Simulation summary

Q: What does r2SCAN give for the (001) surface of orthorhombic YFeO3 (space group Pnma) (10.3 Å film) (remark: doubtful)?
A: The E$_{vac}$ − E$_{VBM}$ is 4.32 eV.